First-principles data

Calculations on HfPd2NiGe2 (#115) (constrained to the TiPd2NiGe2 lattice) with rMS-RPBEl yield a density of states within about 0.2 eV of the Fermi level of 0.640 states/eV per atom.
Calculations on KBiTi2O6 (#146) with HSE yield an energy of formation of -2.53 eV per atom.